Calculated properties

Si2Ta in P3212, silver dopant on a tantalum site, 1 in 9 | PET-OMAD-S (machine-learned potential) | substitution energy: 3.81 eV
In2Pt3 in P63/mmc, cobalt dopant on a platinum site, 1 in 24 | DFT-PBEsol | substitution energy: 1.30 eV